Calculated properties

[DFT (PBE)] CdPbTe2 (P-4m2), on the lattice of CdHgTe2: electron effective mass = 0.24 m_e
[SevenNet-0+D3(BJ) (machine-learned potential)] Ca2NF (#164): lowest optical phonon at the zone centre (negative if imaginary) = 47.93 cm⁻¹